- CsAu3Te2 (space group P-3m1): DFT-PBEsol formation enthalpy -0.30 eV atom⁻¹
- TaMoN2 (space group Imm2): DFT (r2SCAN) formation enthalpy -0.89 eV atom⁻¹
- ScInGaN3 (space group P3m1): DFT-PBE (remark: doubtful: it includes the strain energy of another functional's geometry) formation enthalpy -0.48 eV atom⁻¹
- LiPN2 (space group I-42d): DFT (r2SCAN) (remark: doubtful: it includes the strain energy of another functional's geometry) formation enthalpy -0.91 eV atom⁻¹